DFT results

crystal; symmetry; system; theory; result
zinc blende indium monophosphide; No. 216; interstitial oxygen atom (O(i)), charge 0; r2SCAN; "P Bader charge (one atom, 4.3 Å from the defect center) -0.82 e; In Bader charge (one atom, 4.4 Å from the defect center) 0.83 e; P Bader charge (one atom, 4.4 Å from the defect center) -0.82 e; P Bader charge (one atom, 5.1 Å from the defect center) -0.82 e; In Bader charge (one atom, 5.4 Å from the defect center) 0.82 e"
zinc blende gallium monophosphide; -; chlorine incorporated on the phosphorus sublattice (Cl(P)), charge +2, atom: P with 4 Ga at 2.31 to 2.39 Å, 3.9 Å from the defect; r2SCAN; "net Bader charge on P in the ground state -0.78 e; change in P Bader charge relative to the perfect crystal 0.02 e"